SCAN predicts that Pd$_2$Ag$_7$Cu$_3$Sn$_4$ (space group No. 6) has a D(E) averaged from about 0.4 eV below to about 0.4 eV above E$_F$ of 0.295 states/eV per atom. DFT-LDA gives Pb$_8$C$_7$Ge (space group No. 156) (at 2 GPa) a D(E) averaged from about 0.4 eV below to about 0.4 eV above E$_F$ of 0.201 states/eV per atom. r2SCAN meta-GGA predicts that Zr2SSe2Te (space group P3m1) (on the lattice of Mo2SSe2Te) (remark: doubtful) has a D(E) averaged from about 0.4 eV below to about 0.4 eV above E$_F$ of 0.551 states/eV per atom. SCAN predicts that SbVSe4 (space group P-6m2) (no spin) has a D(E) averaged from about 0.4 eV below to about 0.4 eV above E$_F$ of 0.650 states/eV per atom. DFT (PBEsol) predicts that Co$_4$NiSi$_{10}$ (space group No. 71) (+5.4% shear strain between [100] and [001]) has a D(E) averaged from about 0.4 eV below to about 0.4 eV above E$_F$ of 0.280 states/eV per atom, an E(ε) − E(0) of 5.836 meV atom⁻¹ and a σ$_{shear}$ of 2.817 GPa. DFT (PBE) predicts that NbW2MoS8 (space group Pmm2) (+2% biaxial strain in the (010) plane, other dimensions held) has a D(E) averaged from about 0.4 eV below to about 0.4 eV above E$_F$ of 0.222 states/eV per atom. DFT-LDA predicts that NbWMo$_2$S$_8$ (space group No. 156) (+2.25% biaxial strain in the (0001) plane) (remark: doubtful: the average over energy may be far from the value at the Fermi level itself, and can even change the other way) has a D(E) averaged from about 0.4 eV below to about 0.4 eV above E$_F$ of 0.195 states/eV per atom. r2SCAN meta-GGA gives Zr$_6$TiN$_7$ (space group No. 166) (+1% biaxial strain in the (0001) plane) a D(E) averaged from about 0.4 eV below to about 0.4 eV above E$_F$ of 0.329 states/eV per atom.